DFT results

At the HSEsol level, a (111) film of SrTl3 (about 8 Å thick, with La for the outermost Sr) shows a calculated electronic band gap of 0.00 eV.

According to r2SCAN+D3(BJ), RbPtO6I(11-20) surface (P312, #149) (10.4 Å slab) has a calculated electronic band gap of 1.16 eV.